DFT results

regular Si-Si bond site near the interface in model 3 of the SiO2/Si(001) stack, 1.6 Å into the Si from interface 1, total charge 0, reaction: Si-Si + H2S → Si-SH + H-Si by r2SCAN meta-GGA (remark: one path at one site in one model; an end point may not be fully relaxed; the products have a lower arrangement; not checked against measurements) → energy of the final state relative to the neutral site alone and H2S in the gas 1.82 eV